Formula; Space group; Method; Binding energy of the direct exciton with the ions' screening [eV]; Radius of the direct exciton with the ions' screening [Å]
GaS; R-3m; Pollmann-Büttner model on r2SCAN+rVV10, with the ions' screening; 0.0364; 24.2
Ca(OH)2; P-3m1; Pollmann-Büttner model on r2SCAN+rVV10, with the ions' screening; 0.3439; 4.1